{"formula": "LiCu2Si", "sg": "#225", "case": "(110) slab, film 4.0 angstroms in thickness", "xc": "HSE06", "calculated energy band gap [eV]": 0.0}
{"formula": "CmPd3", "case": "(111)-oriented film, ~7 Å thick, outermost Cm replaced by Zr", "xc": "HSE06", "calculated energy band gap [eV]": 0.0}
{"formula": "Sn2TiS4TeSe", "sg": "#8", "xc": "vdW-DF-C09", "calculated energy band gap [eV]": 0.0}
{"formula": "MnCoPt2Ni2", "sg": "#10", "case": "(001) slab, film 6.3 angstroms in thickness", "xc": "HSE06", "calculated energy band gap [eV]": 0.0}